Calculations on tetragonal Y16Si11Te [P-4, #81] with r2SCAN (remark: the magnetic order is undecided) yield a largest local moment of 0.04 Bohr magnetons, a saturation magnetisation μ_0M_s of 0.02 T and an abs(P(EF)) of 20 %.
Calculations on trigonal EuHf17(CN2)9N17F [P3m1, #156] with r2SCAN (remark: the magnetic order is undecided) yield a largest local moment of 6.56 Bohr magnetons, a saturation magnetisation μ_0M_s of 0.10 T and a FM stabilisation energy against the most favourable competing order of 0.0 meV per magnetic atom.
With r2SCAN, we obtain for cubic MnNi3N [Pm-3m, #221] a largest local moment of 4.13 Bohr magnetons, a saturation magnetisation μ_0M_s of 1.19 T, an abs(P(EF)) of 67 % and a FM stabilisation energy against the most favourable competing order of 56.7 meV per magnetic atom.
With r2SCAN+U+rVV10, we obtain for monoclinic Co3Si4O10Cl2 [C2/m, #12] (remark: the magnetic order is undecided) a largest local moment of 2.59 Bohr magnetons, a saturation magnetisation μ_0M_s of 0.46 T and a FM stabilisation energy against the most favourable competing order of 0.0 meV per magnetic atom.